hexagonal La₃CuIn₃Ge₂ in No. 189 was studied in r2SCAN, where its cell volume per atom equals 24.8 Å³/atom.